{"compound": "non-crystalline SiO₂ with 4.1 surface OH groups per square nanometer", "system": "Hf(NO3)4 adsorbed, slab cell with a surface area of 1.45 nm²", "method": "r2SCAN+rVV10", "remark": "one patch of a glass that a learned potential made; the slab has a lower form", "adsorption-induced change in cell dipole moment, positive with the positive end outward [e Å]": -0.41, "ZPE correction to the adsorption energy [eV]": 0.08, "ΔS_ads (harmonic, 250 °C, 1 bar) [J/(mol K)]": -246}
{"compound": "bare (110) face of molybdenum", "system": "H2 adsorbed, slab cell with a surface area of 1.12 nm²", "method": "r2SCAN+rVV10", "adsorption-induced change in cell dipole moment, positive with the positive end outward [e Å]": 0.07, "ΔWF upon adsorption [eV]": -0.13, "ZPE correction to the adsorption energy [eV]": 0.08, "ΔS_ads (harmonic, 250 °C, 1 bar) [J/(mol K)]": -106}
{"compound": "amorphous MoO3 with 4.1 OH per nm² (a model of molybdenum's native oxide)", "system": "acetylacetone (enol) adsorbed, 1.46 nm² cell", "method": "r2SCAN+rVV10", "remark": "a structure isn't fully relaxed; one patch of a glass that a learned potential made", "adsorption-induced change in cell dipole moment, positive with the positive end outward [e Å]": 0.68, "ZPE correction to the adsorption energy [eV]": 0.08, "ΔS_ads (harmonic, 250 °C, 1 bar) [J/(mol K)]": -197}
{"compound": "Cu2O(100) with 5.6 bridging OH per nm² (a model of copper's native oxide)", "system": "bis(ethylcyclopentadienyl)ruthenium adsorbed, 1.43 nm² cell", "method": "r2SCAN+rVV10", "adsorption-induced change in cell dipole moment, positive with the positive end outward [e Å]": 0.31, "ZPE correction to the adsorption energy [eV]": 0.01, "ΔS_ads (harmonic, 250 °C, 1 bar) [J/(mol K)]": -187}
{"compound": "bare (111) face of copper", "system": "NH3 adsorbed on a full inhibitor layer of acetic acid (bound by AcOH → C2H3O2* + ½ H2; 6.7 per nm²), slab cell with a surface area of 1.48 nm²", "method": "r2SCAN+rVV10", "remark": "includes a rearrangement of the surface", "adsorption-induced change in cell dipole moment, positive with the positive end outward [e Å]": 0.15, "ΔWF upon adsorption [eV]": -0.18, "ZPE correction to the adsorption energy [eV]": 0.16, "ΔS_ads (harmonic, 250 °C, 1 bar) [J/(mol K)]": -165}
{"compound": "β-Si₃N₄(0001) with 6.0 OH/nm² and 6.0 NH/nm²", "system": "H2O adsorbed on a full inhibitor layer of (dimethylamino)trimethylsilane (bound by SiMe3(NMe2) + H* → SiC3H9* + C2H7N; 2.0 per nm²), slab cell with a surface area of 1.50 nm²", "method": "r2SCAN+rVV10", "remark": "the slab has a lower form", "adsorption-induced change in cell dipole moment, positive with the positive end outward [e Å]": 0.00, "ZPE correction to the adsorption energy [eV]": 0.10, "ΔS_ads (harmonic, 250 °C, 1 bar) [J/(mol K)]": -140}
{"compound": "clean TiN(100)", "system": "H2 adsorbed on a full inhibitor layer of aniline (bound by aniline → C6H6N* + ½ H2; 4.5 per nm²), slab cell with a surface area of 1.78 nm²", "method": "r2SCAN+rVV10", "adsorption-induced change in cell dipole moment, positive with the positive end outward [e Å]": 0.01, "ΔWF upon adsorption [eV]": -0.01, "ZPE correction to the adsorption energy [eV]": 0.13, "ΔS_ads (harmonic, 250 °C, 1 bar) [J/(mol K)]": -107}
{"compound": "bare (110) face of tungsten", "system": "ZrCl4 adsorbed, slab cell with a surface area of 1.13 nm²", "method": "r2SCAN+rVV10", "remark": "the adsorbed molecule has a nearly broken bond", "adsorption-induced change in cell dipole moment, positive with the positive end outward [e Å]": 0.39, "ΔWF upon adsorption [eV]": -0.63, "ZPE correction to the adsorption energy [eV]": 0.02, "ΔS_ads (harmonic, 250 °C, 1 bar) [J/(mol K)]": -186}
{"compound": "hydroxylated m-ZrO₂(1̄11), bridging OH coverage 4.5 nm⁻²", "system": "HfCl4 adsorbed, slab cell with a surface area of 1.33 nm²", "method": "r2SCAN+rVV10", "remark": "includes a rearrangement of the surface", "adsorption-induced change in cell dipole moment, positive with the positive end outward [e Å]": -0.83, "ZPE correction to the adsorption energy [eV]": 0.01, "ΔS_ads (harmonic, 250 °C, 1 bar) [J/(mol K)]": -181}
{"compound": "non-crystalline Al₂O₃ with 7.2 surface OH groups per square nanometer", "system": "H2 adsorbed on a full inhibitor layer of 1,2,4-triazole (bound by triazole + OH* → C2H2N3* + H2O; 2.7 per nm²), slab cell with a surface area of 1.11 nm²", "method": "r2SCAN+rVV10", "remark": "one patch of a glass that a learned potential made; the slab has a lower form", "adsorption-induced change in cell dipole moment, positive with the positive end outward [e Å]": -0.01, "ZPE correction to the adsorption energy [eV]": 0.10, "ΔS_ads (harmonic, 250 °C, 1 bar) [J/(mol K)]": -98}
{"compound": "bare (0001) face of ruthenium", "system": "benzaldehyde adsorbed, slab cell with a surface area of 1.01 nm²", "method": "r2SCAN+rVV10", "adsorption-induced change in cell dipole moment, positive with the positive end outward [e Å]": 0.50, "ΔWF upon adsorption [eV]": -0.93, "ZPE correction to the adsorption energy [eV]": -0.06, "ΔS_ads (harmonic, 250 °C, 1 bar) [J/(mol K)]": -222}
{"compound": "4H-SiC(0001), with one OH on each top Si atom", "system": "MoOCl4 adsorbed, 0.98 nm² cell", "method": "r2SCAN+rVV10", "remark": "an electron probably moves on adsorption; on the hexagonally stacked one of this polytype's two terraces", "adsorption-induced change in cell dipole moment, positive with the positive end outward [e Å]": -0.31, "ZPE correction to the adsorption energy [eV]": 0.01, "ΔS_ads (harmonic, 250 °C, 1 bar) [J/(mol K)]": -168}
{"compound": "amorphous Ta2O5 with 4.7 OH per nm²", "system": "tetraisopropoxohafnium adsorbed, 1.27 nm² cell", "method": "r2SCAN+rVV10", "remark": "one patch of a glass that a learned potential made; the adsorbed molecule has a nearly broken bond; the slab has a lower form", "adsorption-induced change in cell dipole moment, positive with the positive end outward [e Å]": 0.31, "ZPE correction to the adsorption energy [eV]": 0.18, "ΔS_ads (harmonic, 250 °C, 1 bar) [J/(mol K)]": -329}
{"compound": "NH₂/OH/NH-terminated amorphous Si₂N₂O (1.7, 3.4 and 3.4 groups/nm², respectively)", "system": "MoF6 adsorbed, slab cell with a surface area of 1.18 nm²", "method": "r2SCAN+rVV10", "remark": "includes a surface proton's move; one patch of a glass that a learned potential made; the slab has a lower form", "adsorption-induced change in cell dipole moment, positive with the positive end outward [e Å]": -0.70, "ZPE correction to the adsorption energy [eV]": 0.11, "ΔS_ads (harmonic, 250 °C, 1 bar) [J/(mol K)]": -202}
{"compound": "amorphous WO3 with 4.1 OH per nm² (a model of tungsten's native oxide)", "system": "pyridine adsorbed, 1.46 nm² cell", "method": "r2SCAN+rVV10", "remark": "one patch of a glass that a learned potential made", "adsorption-induced change in cell dipole moment, positive with the positive end outward [e Å]": 0.59, "ZPE correction to the adsorption energy [eV]": 0.07, "ΔS_ads (harmonic, 250 °C, 1 bar) [J/(mol K)]": -175}
{"compound": "hydroxylated m-HfO₂(1̄11) (2.3 terminal OH/nm², 2.3 bridging OH/nm²)", "system": "MoO2Cl2 adsorbed, slab cell with a surface area of 1.31 nm²", "method": "r2SCAN+rVV10", "adsorption-induced change in cell dipole moment, positive with the positive end outward [e Å]": -0.36, "ZPE correction to the adsorption energy [eV]": 0.05, "ΔS_ads (harmonic, 250 °C, 1 bar) [J/(mol K)]": -200}
{"compound": "Si(100)-(2×1):H with one H per dimer atom", "system": "PCl3 adsorbed, slab cell with a surface area of 1.18 nm²", "method": "r2SCAN+rVV10", "adsorption-induced change in cell dipole moment, positive with the positive end outward [e Å]": -0.11, "ZPE correction to the adsorption energy [eV]": 0.01, "ΔS_ads (harmonic, 250 °C, 1 bar) [J/(mol K)]": -148}